formula	space group	system	method	remark	result
monoclinic HfO2	P21/c	C on O's site next to Ta on Hf's site, charge +2, spin 1/2, on the O site with 3 Hf at a mean 2.08 Å, about C1 symmetry, nucleus: Ta with 6 O at 1.98 to 2.19 Å and 1 C at 2.05 Å, part of the defect, 2.05 Å from the atom with the most spin	hybrid DFT (HSE06)	transition-metal guests' couplings missed their lab check; the orbital term is left out, and may be large; the isotropic part lacks core polarization; in a test radical the isotropic part was over 25% off the all-electron value	axial component b of the ¹⁸¹Ta hyperfine tensor (A∥ = A_iso + 2b) -7.10 MHz
ZnTe	F-43m	Cl on Te's site, net spin 1 μB at charge 0 and 0 μB at charge -1	hybrid DFT (HSE06)	one charge is never the lowest (negative U); one vibration describes it poorly; such values missed their lab check	Huang–Rhys factor S for relaxation in charge state 0 from the geometry of charge state -1 55; effective vibrational energy ħΩ of the charge 0 state along the 0/-1 configuration coordinate 10 meV; effective vibrational energy ħΩ of the charge -1 state along the 0/-1 configuration coordinate 20 meV; free-to-bound emission linewidth at 0 K (hole capture in charge state -1) 0.15 eV
amorphous mixed oxide of indium, gallium and zinc in the atomic proportions 3:2:1	-	O atom (neighbours Zn at 2.09 Å (which has 3 O), In at 2.11 Å (5 O), In at 2.11 Å (5 O), In at 2.33 Å (6 O); 2.56 Å from the defect) at interstitial H (charge -1; as H on metal; nearest metals Zn at 1.6 Å, In at 1.9 Å, In at 2.8 Å, Ga at 3.1 Å and In at 3.4 Å)	LAK on r²SCAN geometries	such values missed their lab check; a learned potential made the glass; usually not the lowest form at this charge; includes a lasting rearrangement of the glass; the sign means little, as η is near 1	C_Q (e²qQ/h) of ¹⁷O 1.62 MHz; EFG asymmetry parameter η 0.77
grain boundary diffusion of Br along the Σ5 (310)[001] symmetric tilt grain boundary in fcc Rh	-	-	RPBE	the same calculation in r2SCAN missed its lab check	excess energy of Br on a substitutional site over the most favorable Br configuration there 0.00 eV; energy of the Br_Rh–V_Rh pair relative to the most stable Br state there 0.29 eV; relative energy of the Br interstitial or interstitialcy, referenced to the most stable Br state there 0.65 eV
gaseous WCl5(NHMe)	-	name: pentachloro(methylamido)tungsten	binary-encounter-Bethe (BEB) theory on G0W0 levels//ωB97X-D3(BJ)	not checked against measurements	σ_max (total electron-impact ionization) 28.0 Å²; position of the maximum in the electron ionisation cross-section 69 eV
H-covered Si(110) with one adatom bound to each topmost Si	-	etch step H2O2(g) → H2O (near the surface, with no covalent bond to it) + O (on the site's own Si and its neighbour Si), with the surface's Si-Si (the named bond) parted (the first reaction of H2O2 near the Si-Si chain bond of (*Si)(*SiH)2SiH), 1.25 nm² cell	r²SCAN+rVV10	-	dipole change Δμ per cell along the outward surface normal (TS minus starting surface) -0.04 e Å; transition-state Hirshfeld charge of the reacting silicon atom 0.11 e; change in the slab's outward dipole per simulation cell from the unreacted surface to the products before desorption -0.06 e Å
AlAs (F-43m) with Cd on 6.25% of the Al sites (1.4×10²¹ cm⁻³)	-	periodic array of neutral dopants, at the undoped r2SCAN lattice, no spin-orbit coupling	TASK on r²SCAN geometries	the same calculation in HSE06 missed its lab check	Drude effective mass for an equal density of holes in the rigid bands of the undoped host 0.575 m0; unscreened plasma energy Ep for an equal density of holes in the frozen band structure of the undoped crystal 1.81 eV
reaction Hf(N(CH3)2)2(NH2)(Cp)* → Hf(HN(CH3)2)(N(CH3)2)Cp(NH)* on Hf/N-terminated HfN(100)	-	-	r²SCAN+rVV10//rev-vdW-DF2	the same calculation in rev-vdW-DF2 missed its lab check; a much lower path may exist	Ea from the adsorbed reactant 1.85 eV
Cl-covered Pd(111) at a coverage of 7.6 Cl atoms/nm², starting from the clean surface	-	reaction Cl(g) → Cl(surface), 0.79 nm² cell	RPBE//r²SCAN+rVV10	r2SCAN+rVV10 missed its lab check; its electronic state is in doubt; r2SCAN+rVV10's magnetism here may be an artefact	ΔEr averaged over coverage from 0 to this value -2.18 eV
fluorinated wurtzite ZnO(10-10) slab, 11.9 F per nm²	-	surface Zn atom (bonded to 2 F and O, and to I of the adsorbate; 1.3 Å below the adsorbate-free surface's top heavy atom) beside reacted SiH2I2 (split into FH2ISi (with F from the slab, with no bond to the surface) and I (on Zn)), coverage 0.75 per nm²	PBEsol ΔSCF on r²SCAN+rVV10 geometries	its lab check passed, but had no case like this; the surface is metastable, as it has a lower form; its calibration, in a metal, may not carry over; other products may be lower	binding energy Eb of the zinc 2p3/2 level with respect to the vacuum level of the surface without adsorbates (calibrated to one measured line) 1028.39 eV
SiC (carborundum)	P63mc	Si-site W impurity at the basal 90° Shockley partial dislocation with C core, 4H polytype, Burgers vector 1/3⟨1-100⟩, line along ⟨11-20⟩, glide plane (0001), core structure: glide set, with the double-period reconstruction, one defect per 12.3 Å of line	DFT (r2SCAN)	this method missed its lab check in Si	dislocation binding energy for a Fermi level 0.48 eV above the valence band maximum, positive if attractive 1.17 eV; dislocation binding energy for a Fermi level 2.4 eV above the valence band maximum, positive if attractive 2.88 eV
α-cristobalite SiO2(101) with 4.9 single silanols per nm²	-	band of the antisymmetric N-C stretch of CH2 bonded to C and N (mixed with the rock of CH3 bonded to C; one mode per cell) at the reacting site after the step O-H* + SiMe3(NEt2) → O-SiMe2(NEt2)* + CH4, 1.6 nm² cell	DFT (PBEsol)	not checked against measurements; the product may have lower forms; rough, from few k-points	in-plane IR intensity per cell (x + y) 46 km/mol
α-aluminum(III) oxide	-	magnesium substituting for aluminum complexed with hafnium substituting for aluminum (MgAl–HfAl), charge -1, spin 1/2, about C3 symmetry, nucleus: Al with 6 O at 1.86 to 1.99 Å, 3.73 Å from the atom with the most spin	r²SCAN on HSE06 geometries	the isotropic part lacks core polarization	²⁷Al isotropic hyperfine coupling constant 4.05 MHz; ²⁷Al anisotropic hyperfine constant b (A∥ = a + 2b) 1.17 MHz
Bi3SbTe6	R-3m	silicon at an interstitial site (Si_i), an ordered alloy, with the pure elements as reservoirs	hybrid DFT (HSE06)	a lower state may be missing; not checked against measurements	defect formation energy with EF halfway between the VBM and CBM 1.43 eV; favored charge state for the Fermi level at the gap center 4 e; E_f(q = +4, EF = E_VBM) -0.01 eV; E_f(q = +2, EF = E_VBM) 0.80 eV
surface reaction SiF2I2* → SiF2I* + I* over ZrSi2(021), Si-terminated, axes c < a < b	-	-	rev-vdW-DF2	the saddle has no imaginary mode on a rigid slab; the saddle is mainly another motion than the bond's breaking	stretched Si-I bond length in the TS geometry (bond breaking) 2.56 angstrom; net Bader charge on the adsorbate in the activated complex -0.13 e; zero-point energy correction to the forward activation energy -0.01 eV
rutile titanium(IV) oxide	P42/mnm	fluorine substituting for oxygen complexed with fluorine substituting for oxygen (FO–FO), charge +1, spin 1/2, about C1 symmetry, nucleus: O with 3 Ti at 1.88 to 2.03 Å, 2.03 Å from the atom with the most spin	DD-PBE0 on HSE06 geometries	this charge is never the stable one; the sign means little, as η is near 1	¹⁷O nuclear quadrupole coupling e²Qq/h 1.15 MHz
alpha-quartz germanium(IV) oxide	-	aluminum substituting for germanium (AlGe), charge 0, spin 1/2, about C1 symmetry, nucleus: Ge with 4 O at 1.73 to 1.75 Å, 3.71 Å from the atom with the most spin	hybrid DFT (HSE06)	HSE06, which gave the structure, may spread the hole too far; the isotropic part lacks core polarization	⁷³Ge A-tensor principal component with the smallest absolute value 0.68 MHz; intermediate-magnitude principal value of the ⁷³Ge hyperfine tensor 0.81 MHz; ⁷³Ge principal hyperfine coupling constant (largest in magnitude) 0.83 MHz
Mo3Al	Pm-3n	free-standing 1.42 nm thick (100) film, 11 atomic layers, both faces Al/Mo-terminated, 300 K, current along the less conductive in-plane <100> axis	PBEsol + non-self-consistent spin-orbit coupling on rescaled r²SCAN geometries	not checked against measurements	ballistic conductance per unit width for a Fermi level shift of -0.2 eV 9.30 G₀/nm; ballistic conductance per unit width for a Fermi level shift of -0.1 eV 9.98 G₀/nm; ballistic conductance per unit width for a Fermi level shift of +0.1 eV 10.2 G₀/nm; ballistic conductance per unit width for a Fermi level shift of +0.2 eV 11.3 G₀/nm
zinc-blende aluminum monophosphide	F-43m	manganese substituting for aluminum (MnAl)	r²SCAN with HSE06 band edges	this method missed its lab check on levels	0–0 transition energy for electron capture starting from charge state 0 1.32 eV; relaxation energy E_rel (electron capture, initial charge 0) 0.21 eV; mean phonon energy ħω for electron capture at q = 0 46 meV; lower bound on the HR factor for electron capture at charge 0 4.6; classical activation energy for non-radiative electron capture by a centre of charge 0 1.45 eV; luminescence band width at 300 K for capture of an electron by the defect with charge 0 0.28 eV
reactant complex of the gas-phase protolysis TiCp(OH)Cl2 + H2O → TiCp(OH)2Cl + HCl	-	singlet	ωB97X-D3(BJ)	-	relative entropy at 298 K and 1 bar (vs. separated reactants) -132.5 J/(mol K); q_Hirshfeld (first reactant fragment) -0.07 e
m-zirconium(IV) oxide	-	rhodium substituting for zirconium (RhZr)	DD-RSH-CAM	less sure for a partly filled d or f shell	(3−/5−) charge transition level above the VBM 6.00 eV; (3−/5−) charge transition level below the CBM 0.33 eV
cell of 16 SrO formula units in the NaCl structure with 2 Mg substituting for Sr	-	one quasi-random cell, stress-free, space group Cm, pseudocubic axes a ≤ b ≤ c	DFT (LDA)	the same calculation in PBEsol on the r2SCAN+rVV10 structure missed its lab check	optical relative permittivity parallel to a 3.86; relative permittivity at optical frequencies for E ∥ b 3.86; high-frequency dielectric constant along c 3.86
Ta(CH3)(NH)Cl* → Ta(CH3)Cl* + NH* on the N-terminated ε-TaN(10-11) surface	-	-	rev-vdW-DF2	this method puts whole depositions too far uphill	reaction energy E_rxn, non-interacting separate adsorbates 0.45 eV
indium zinc oxide (amorphous, 1 In per 1 Zn)	-	O atom (bonded to 1 In and 2 Zn; 2.84 Å from the defect) at interstitial H (charge -1; as H on metal; nearest metals Zn at 1.6 Å, In at 2.0 Å, Zn at 2.4 Å, Zn at 2.7 Å and Zn at 3.1 Å)	DFT (r2SCAN)	such values missed their lab check; a learned potential made the glass; usually not the lowest form at this charge; includes a lasting rearrangement of the glass	C_Q (e²qQ/h) of ¹⁷O 3.63 MHz; EFG asymmetry parameter η 0.85